Calculated properties

We ran transition-state theory on HSE06-D3(BJ)//r2SCAN+rVV10 with a CCSD(T) cluster correction on the reaction O-H* + O-SiHMe(OEt)* → (O)2SiHMe* + EtOH (later ligand exchange; following O-H* + SiHMe(OEt)2 → O-SiHMe(OEt)* + EtOH; the grafted Si is bonded to one O of the surface) on OH-terminated amorphous SiO₂ (4.1 OH nm⁻²) (1.45 nm² surface cell) (remark: r2SCAN+rVV10 missed its lab check on barriers; one patch of a glass that a learned potential made; the reference surface relaxed to a lower form) and found that its log10 of the rate constant of crossing the barrier in s⁻¹ (100 °C) is -8.1, its log10 of the rate constant of crossing the barrier in s⁻¹ (200 °C) is -3.9, its log10 of the rate constant of crossing the barrier in s⁻¹ (300 °C) is -1.2 and its log10 of the rate constant of crossing the barrier in s⁻¹ (400 °C) is 0.7.